[r²SCAN] monoclinic Ru₂Cu₃Al₅ [C2/m], (100) surface plane, 12.1 Å thick film: surface energy = 2.25 J/m²